{"formula": "Ta6FeBi2", "sg": "P-62m", "case": "on the lattice of Zr6FeBi2", "xc": "r2SCAN-L", "D(E) averaged from about 0.2 eV below to about 0.2 eV above EF [states/eV per atom]": 1.256}
{"formula": "Zn2SiS4", "sg": "No. 122", "xc": "SevenNet-0 (machine-learned potential)", "Voigt–Reuss–Hill shear modulus [GPa]": 17.67, "E_VRH [GPa]": 46.28, "single-crystal elastic constant C11 [GPa]": 47.68, "single-crystal elastic constant C12 [GPa]": 33.71, "single-crystal elastic constant C13 [GPa]": 34.54, "single-crystal elastic constant C33 [GPa]": 69.09}
{"formula": "Sn4Ge10SiC", "sg": "No. 1", "xc": "GFN1-xTB (tight binding)", "volume [Å^3/atom]": 24}
{"formula": "LaAuSnS3", "sg": "Cmcm", "xc": "hybrid DFT (HSE06)", "calculated minimum direct band gap [eV]": 1.583}